First-principles data

Task: estimate the LAK on r2SCAN geometries result for a Zn atom (bonded to 4 O; 3.48 Å from the defect) at an O vacancy (charge 0; the missing O was bonded to 4 Zn; nearest metals Zn at 1.6 Å, Zn at 1.7 Å, Zn at 1.8 Å, Zn at 2.5 Å and In at 3.0 Å) in amorphous indium zinc oxide with an atomic In:Zn ratio of 1:5 (remark: such values missed their lab check; a learned potential made the glass; it may ionize in a larger cell; the sign means little, as η is near 1).
Answer: quadrupole coupling C_Q of ⁶⁷Zn -17.2 MHz

Task: estimate the HSE06 on r2SCAN geometries result for a Zn atom (bonded to 4 O; to 5 O without the defect; 2.27 Å from the defect) at an O vacancy holding one H (charge +1; as H on metal; the missing O was bonded to 1 Ga and 3 Zn; nearest metals Ga at 1.7 Å, Zn at 2.0 Å, Zn at 2.3 Å, Zn at 2.4 Å and Zn at 3.4 Å) in amorphous gallium zinc oxide with an atomic Ga:Zn ratio of 1:5 (remark: such values missed their lab check; a learned potential made the glass).
Answer: quadrupole coupling C_Q of ⁶⁷Zn -30.6 MHz

Q: What does r2SCAN meta-GGA give for a Zn atom (bonded to 4 O; 3.99 Å from the defect) (the higher in coupling of 2 such) at an O vacancy with one H 3.9 Å away (charge -1; as H on metal; the missing O was bonded to 1 In and 3 Zn; the metals nearest to the vacant site are Zn at 1.5 Å, Zn at 1.7 Å, Zn at 1.8 Å, Zn at 2.6 Å and Zn at 2.9 Å) in amorphous indium zinc oxide with an atomic In:Zn ratio of 1:3 (remark: such values missed their lab check; a learned potential made the glass; metals trap two of the electrons, and in HSE06 such forms are almost never as stable as charge +1)?
A: The quadrupole coupling C_Q of ⁶⁷Zn is -18.6 MHz and the field-gradient asymmetry η is 0.45.

Task: estimate the LAK on r2SCAN geometries result for a Zn atom (with a share of the trapped electrons; neighbours O at 2.00, 2.07, 2.14 and 2.25 Å; nearest metal In at 2.65 Å; 2.74 Å from the defect) at interstitial H (charge -1; as a hydroxyl; nearest metals Ga at 2.4 Å, Ga at 2.6 Å, Ga at 2.6 Å, Zn at 2.7 Å and Zn at 2.8 Å) in In-Ga-Zn oxide (amorphous, 1:1:4 metal atomic ratio) (remark: such values missed their lab check; a learned potential made the glass; it may ionize in a larger cell; metals trap two of the electrons, and in HSE06 such forms are almost never as stable as charge +1; includes a lasting rearrangement of the glass).
Answer: quadrupole coupling C_Q of ⁶⁷Zn -11.9 MHz and field-gradient asymmetry η 0.68

Task: estimate the HSE06 on r2SCAN geometries result for a Zn atom (bonded to 4 O at 1.85 to 2.08 Å) in amorphous gallium zinc oxide with an atomic Ga:Zn ratio of 1:2 (defect-free, quenched sample 3) (remark: such values missed their lab check; a learned potential made the glass; the sign means little, as η is near 1).
Answer: quadrupole coupling C_Q of ⁶⁷Zn 27.0 MHz

Q: What does LAK on r2SCAN geometries give for a Zn atom (bonded to 5 O; 3.57 Å from the defect) at an O vacancy holding two H (charge +2; as one H on metal and a hydroxyl; the missing O was bonded to 3 In and 1 Zn; nearest metals In at 2.0 Å, Zn at 2.3 Å, In at 2.4 Å, In at 2.8 Å and Zn at 2.8 Å) in In-Ga-Zn oxide (amorphous, 2:1:3 metal atomic ratio) (remark: such values missed their lab check; a learned potential made the glass; the sign means little, as η is near 1)?
A: The quadrupole coupling C_Q of ⁶⁷Zn is -15.0 MHz.

Q: What does r2SCAN meta-GGA give for a Zn atom (bonded to 4 O at 1.93 to 2.02 Å) (the higher in coupling of 2 such) in In-Ga-Zn oxide (amorphous, 1:3:6 metal atomic ratio) (defect-free, quenched sample 5) (remark: such values missed their lab check; a learned potential made the glass)?
A: The quadrupole coupling C_Q of ⁶⁷Zn is 26.3 MHz and the field-gradient asymmetry η is 0.34.

Task: estimate the r2SCAN meta-GGA result for a Zn atom (neighbours O at 1.91, 1.99 and 2.00 Å; H at 1.62 Å; nearest metal In at 3.01 Å; 1.62 Å from the defect) at an O vacancy with one H 3.9 Å away (charge -1; as H on metal; the missing O was bonded to 2 In and 1 Zn; the metals nearest to the vacant site are Ga at 1.1 Å, Zn at 1.8 Å, Zn at 2.0 Å, In at 3.3 Å and Zn at 3.4 Å) in In-Ga-Zn oxide (amorphous, 3:1:1 metal atomic ratio) (remark: such values missed their lab check; a learned potential made the glass; it may ionize in a larger cell; metals trap two of the electrons, and in HSE06 such forms are almost never as stable as charge +1).
Answer: quadrupole coupling C_Q of ⁶⁷Zn 15.6 MHz and field-gradient asymmetry η 0.47